DFT results

compound; symmetry; system; functional; remark; result
Zn₂MgO₃; Imm2, orthorhombic; at 15 GPa; DFT-PBE; doubtful; m_h* (harmonic average over directions) 0.730 m0
WZrN₂; R3̄m, rhombohedral; -; DFT-PBEsol; -; "density of electronic states g(E) within roughly 0.2 eV on either side of the Fermi level 0.443 states/eV per atom; mean carrier speed at the Fermi energy 6.320 10⁵ m/s"
Sr2TiN2F2; I4/mmm; at 10 GPa; DFT-r2SCAN; -; m_h* (harmonic average over directions) 0.848 m0
SnSiGe2; I-42d; +1.5% biaxial strain in the (001) plane; DFT-PBE; -; calculated band gap 0.25 eV